r²SCAN predicts that C2Hf3N (P-3m1) has a formation energy of -1.46 eV/atom.

r2SCAN+rVV10 predicts that Be2Mg3Se2Te3 (R3m) (+1% isotropic strain within the (0001) plane) has an atomic volume of 26.5 Å³/atom.